DFT results

hybrid DFT (HSE06) predicts that In5Ga2P5As2 (Imm2) has a computed minimum direct energy gap of 1.158 eV.
HSE06+D3(BJ) gives ScAuP2Se6 (P-31c) a computed minimum direct energy gap of 2.045 eV.